Calculated properties

Crystal; System; Method; Remark; Bond length C-H [Å]; Bond length C-Ga (to the surface) [Å]; Height above the adsorbate-free surface's top heavy atom [Å]
bare GaN(10-10); "C atom (in CH3; bonded to 3 H, and to Ga of the surface) of reacted SiMe3(NMe2) (split into C4H12NSi (on Ga and N) and CH3 (on Ga)), coverage 1.01 per nm²"; r2SCAN+rVV10; other products may be lower; 1.09; 1.98; 2.0